We ran PBEsol on the (11-20) surface of Sn4GeSeTe4 (R3m) (8.7 Å film) and found that its electron affinity (EA) is 4.06 eV.
When a 2D sheet of rhombohedral antimony telluride (R3̄m) (number of layers: 1) is calculated with LDA, the electron affinity (EA) is 4.55 eV.